Simulation summary

| crystal | symmetry | system | experiment | method | maximum local spin moment [μB] | energy difference ΔE with respect to the unstrained lattice [meV per atom] | average of the two in-plane principal stresses (tension taken as positive) [GPa] |
|---|---|---|---|---|---|---|---|
| CsVBr3 | P6_3/mmc, hexagonal | +3% (0001) biaxial strain | unstrained CsVBr3 (CsNiCl3 type, P63/mmc): ordered moment 1.87 μB (for V, neutron diffraction) | PBEsol | 2.485 | 4.992 | 0.845 |
| TiVO3 | R3c, rhombohedral | -0.8% (11-20) biaxial strain | - | PBE | 2.062 | 1.302 | -2.177 |